Calculated properties

WSTe [No. 216] by SevenNet-0 (machine-learned potential) → volume 23.6 Å³/atom